Calculated properties

HSE06 on r2SCAN geometries predicts that an In atom (bonded to 6 O; 3.97 Å from the defect) at an O vacancy holding one H (charge -1; as H on metal; the missing O was bonded to 2 In and 2 Ga; nearest metals Ga at 2.1 Å, In at 2.4 Å, Ga at 2.4 Å, In at 2.8 Å and In at 3.2 Å) in amorphous InGaZnO4 (cooled at 270 K/ps) (remark: such values missed their lab check, which had only other elements; a learned potential made the glass; it may ionize in a larger cell; metals trap two of the electrons, and in HSE06 such forms are almost never as stable as charge +1; includes a lasting rearrangement of the glass) has a ¹¹⁵In C_Q of 199 MHz.